Computed values

An In atom (with a share of the trapped electrons; neighbours O at 2.11, 2.14, 2.32 and 2.47 Å; nearest metal Ga at 2.64 Å; 1.71 Å from the defect) at an O vacancy (charge 0; the missing O was bonded to 1 In and 2 Ga; nearest metals Ga at 1.6 Å, In at 1.7 Å, Ga at 2.5 Å, Zn at 3.0 Å and Ga at 3.5 Å) in amorphous InGaZnO4 of low density (5.53 g/cm³) was studied in LAK on r2SCAN geometries (remark: such values missed their lab check, which had only other elements; a learned potential made the glass; the sign means little, as η is near 1), where its quadrupole coupling C_Q of ¹¹⁵In equals 222 MHz and its field-gradient asymmetry η equals 0.97.